Computed values

Q: What does HSE06 + spin-orbit coupling give for negative charge carriers (e⁻) in P4ON6 [Pnnm]?
A: The maximum PF/τ at 300 K is 13 ×10¹⁰ W/(m K² s), the maximum PF/τ at 600 K is 31 ×10¹⁰ W/(m K² s) and the maximum PF/τ at 900 K is 51 ×10¹⁰ W/(m K² s).

Task: estimate the r²SCAN result for Gd2Si2O7 [P21/c] (absolute temperature 600 K).
Answer: median phonon mean free path for heat conduction 10 nm, thermal-conductivity-weighted median phonon group velocity 2.5 km/s and τ_median of heat-conducting phonons 3.4 ps

Task: estimate the r²SCAN result for CuF3 [Im-3].
Answer: F_vib(50 K) 57 meV per atom, F_vib(100 K) 55 meV per atom, F_vib(200 K) 46 meV per atom, F_vib(298 K) 28 meV per atom, F_vib(600 K) -65 meV per atom and F_vib(1000 K) -246 meV per atom

Task: estimate the r²SCAN result for Sr2Ga2S5 [Pbca] (absolute temperature 300 K).
Answer: 50% quantile of the κL-weighted phonon frequency distribution for a 100 nm grain size 37 cm-1 and 90% quantile of the κL-weighted phonon frequency distribution for a 100 nm grain size 97 cm-1